Computed values

formula & space group & method & remark & E$_{form}$ [eV per atom] & observed \\
\hline
BaAu3B2 & P6/mmm & r2SCAN & - & 0.17 & - \\
Co$_{2}$NiZnN & P4/mmm, No. 123 & r²SCAN-L & - & -0.13 & - \\
InAuCu$_{2}$Sn$_{8}$ & I4/mmm, No. 139 & LDA & doubtful: it includes the strain energy of another functional's geometry & 0.02 & - \\
BaCu$_{2}$Ni & R3m, No. 160 & LDA & doubtful: it includes the strain energy of another functional's geometry & 0.02 & - \\
BaCu$_{2}$O$_{2}$ & I4$_{1}$/amd, No. 141 & PBEsol & - & -1.37 & - \\
TaIr & P4/mmm & PET-MAD-S 1.6 (machine-learned potential) & - & -0.63 & - \\
Zn3Al & Cmmm & HSE06 & doubtful: it relaxed to a cell whose proportions differ from the given one's by over 8% & 0.03 & - \\
KNaAg$_{2}$C$_{4}$N$_{4}$ & P2/m, No. 10 & PBEsol & - & 0.09 & - \\
V$_{2}$Ru & I4/mmm, No. 139 & LDA & - & -0.30 & - \\
ZrIr2Cu & P4/mmm & r²SCAN+rVV10 & - & -0.59 & - \\
TaRuNi$_{4}$ & F$\bar{4}$3m, No. 216 & MACE-MPA-0 (machine-learned potential) & - & -0.19 & - \\
HfCoCuSi$_{2}$ & I$\bar{4}$m2, No. 119 & HSE06 & - & -0.44 & - \\
Mg$_{2}$SnSiN$_{4}$ & I$\bar{4}$2m, No. 121 & r²SCAN+D3(BJ) & - & -0.92 & - \\
In$_{2}$AlNP$_{2}$ & I$\bar{4}$m2, No. 119 & WC & doubtful: it includes the strain energy of another functional's geometry & -0.18 & - \\
La$_{2}$Ni$_{3}$P$_{4}$ & P$\bar{4}$m2, No. 115 & OFR2 & doubtful: it includes the strain energy of another functional's geometry & -1.09 & - \\
LaLu$_{2}$In & P4/mmm, No. 123 & PBEsol & - & -0.23 & - \\
In2GaSb3 & P3m1 & PBEsol & - & -0.07 & - \\
VRu$_{2}$Si & P4/mmm, No. 123 & PET-MAD-S 1.6 (machine-learned potential) & - & -0.54 & - \\
Sc$_{6}$WO$_{12}$ & R$\bar{3}$, No. 148 & PBEsol & - & -3.37 & formation enthalpy = -6577.2 kJ/mol \\
Sr2SCl2 & R-3m & vdW-DF3-opt2 & - & -2.53 & - \\
Rb3TaS2Se2 & Fmm2 & r²SCAN+D3(BJ) & doubtful: it includes the strain energy of another functional's geometry & -1.43 & - \\
K$_{2}$Pt$_{3}$Te$_{4}$ & Fmmm, No. 69 & PBEsol & - & -0.53 & - \\
CdHg2Te2Se & Cmc21 & r2SCAN & - & -0.35 & - \\
TiPtAu & I4mm, No. 107 & MACE-MPA-0 (machine-learned potential) & - & -0.70 & - \\
RuAl$_{7}$ & P4/mmm, No. 123 & PET-OMAD-S (machine-learned potential) & - & -0.15 & - \\
Zn$_{5}$Ag & P4/mmm, No. 123 & PET-OMat-S (machine-learned potential) & - & -0.01 & - \\
Ti3Zn2In & P4/mmm & MACE-MPA-0 (machine-learned potential) & - & -0.17 & - \\
Ba2Ag5BiSe2S4 & C2/m & rev-vdW-DF2 & doubtful: it includes the strain energy of another functional's geometry & -0.79 & - \\
Zr$_{2}$SSe$_{3}$ & P$\bar{3}$m1, No. 164 & r²SCAN+rVV10 & - & -1.65 & - \\
HfTi$_{2}$SSe$_{5}$ & P3m1, No. 156 & mBEEF & doubtful: it includes the strain energy of another functional's geometry & -1.27 & - \\
ScRhPtPd & Pmmm, No. 47 & r²SCAN+SOC & - & -0.85 & - \\
SiSe$_{2}$O$_{6}$ & P2$_{1}$/c, No. 14 & optPBE-vdW & - & -1.47 & - \\